According to hybrid DFT (HSE06), a neutral selenium vacancy (site 1 of 2) in Hg3Zn3Se2Te4 [No. 8] (36-atom cell, from the pure elements) (remark: doubtful: it includes the strain energy of another functional's geometry) has a defect formation energy of 1.95 eV.